Formula & Symmetry & Theory & Remark & Result \\
\hline
BaAu$_{3}$Si & I4mm & optB88-vdW & doubtful: it includes the strain energy of another functional's geometry & ΔE$_{f}$ -0.6 eV/atom \\
NiIr7 & Fm-3m & DFT (r2SCAN) & - & lowest zone-center optical phonon frequency (negative if imaginary) 98.44 cm^-1 \\